YNaI3 (space group P-6c2, no. 188) | r2SCAN+rVV10 | lowest plasma energy ħω_p over all polarisations 0.85 eV | α_sol (flat surface) 78 %
marcasite-type RuSb2 | r²SCAN | crystallographic density Dx 8.87 g/cm3 | formation energy ΔEcp relative to the most competing phases -139 meV atom⁻¹ | energy of cohesion 4.08 eV atom⁻¹; vs experimental value: density 9.063 g/cm³ (loellingite, 298 K)
RhSrSi (space group P2_13, no. 198) | r²SCAN | formation enthalpy -0.78 eV atom⁻¹
GaBe2LiS4 (space group I-42m, no. 121) | HSE | calculated smallest direct band-gap energy Eg,dir 4.27 eV
PdBaSb (space group P2_13, no. 198) | r²SCAN | cell volume per atom 30.3 Å³/atom
Ga10NiLa2 (space group I4/mmm, no. 139) | PBEsol, Reuss's bound at 300 K | Reuss lower bound on the bulk modulus at T = 300 K from GGA-PBEsol 77.7 GPa
LuLiS2 (space group R-3m, no. 166) | HSE | calculated smallest direct band-gap energy Eg,dir 4.23 eV | crystallographic density Dx 5.25 g/cm3 | formation energy ΔEcp relative to the most competing phases -64 meV atom⁻¹
Sr2InN (space group Cmcm) | r2SCAN+rVV10, for the best-conducting or the mean polarisation (remark: above a zero of ε1 at 0.34 eV that is too damped to count) | lowest plasmon energy (best-conducting or mean polarization) 7.48 eV